DFT results

## amorphous indium-zinc oxide (2:1 In:Zn), In atom (bonded to 5 O at 2.04 to 2.18 Å), defect-free, melt-quenched sample 5
DFT-r2SCAN results
remark: such values missed their lab check, which had only other elements; a learned potential made the glass; the sign means little, as η is near 1
¹¹⁵In quadrupolar coupling constant C_Q: 185 MHz
asymmetry parameter η of the electric field gradient tensor: 0.92

## amorphous indium gallium zinc oxide with an atomic ratio of In:Ga:Zn = 10:1:1, In atom (bonded to 5 O at 2.10 to 2.21 Å) (the higher in coupling of 2 such), defect-free, melt-quenched sample 7
DFT-r2SCAN results
remark: such values missed their lab check, which had only other elements; a learned potential made the glass
¹¹⁵In quadrupolar coupling constant C_Q: 269 MHz
asymmetry parameter η of the electric field gradient tensor: 0.33